{"formula": "I3 La2 O1", "sg": "C2/m, #12", "xc": "HSE06", "computed monolayer bandgap Eg [eV]": 1.29}
{"formula": "C6H4Cl2N2NiO", "sg": "P2/c, #13", "xc": "HSE06", "computed monolayer bandgap Eg [eV]": 2.03}
{"formula": "S1 Se1 Sn2", "sg": "Pmc2_1, #26", "xc": "HSE06", "computed monolayer bandgap Eg [eV]": 1.83}
{"formula": "As1 Ge1 Se1", "sg": "C2/m, #12", "xc": "HSE06", "computed monolayer bandgap Eg [eV]": 1.31}
{"formula": "BaNiIn", "sg": "P21/m", "xc": "r2SCAN+rVV10", "computed monolayer bandgap Eg [eV]": 0.00}
{"formula": "As2 Si1 Te4", "sg": "R-3m, #166", "xc": "HSE06", "computed monolayer bandgap Eg [eV]": 0.40}
{"formula": "B5 Bi3 O12", "sg": "Pnma, #62", "xc": "HSE06", "computed monolayer bandgap Eg [eV]": 5.02}
{"formula": "PbMgGe2Cl8", "sg": "P-1", "xc": "HSE06", "computed monolayer bandgap Eg [eV]": 4.49}
{"formula": "Gd1 H2 I1 O2", "sg": "P2_1/m, #11", "xc": "r2SCAN+rVV10", "computed monolayer bandgap Eg [eV]": 2.60, "computed monolayer bandgap with SOC [eV]": 2.41}
{"formula": "F7 Fr1 Hg2", "sg": "Cmmm, #65", "xc": "r2SCAN+rVV10", "computed monolayer bandgap Eg [eV]": 0.00}
{"formula": "S4 Se2 Ta2 V1", "sg": "Cm, #8", "xc": "r2SCAN+rVV10", "computed monolayer bandgap Eg [eV]": 0.57, "computed minimum direct band gap of the monolayer [eV]": 0.61, "computed monolayer bandgap with SOC [eV]": 0.49}
{"formula": "B1 Se1", "sg": "R-3m, #166", "xc": "HSE06", "computed monolayer bandgap Eg [eV]": 3.86}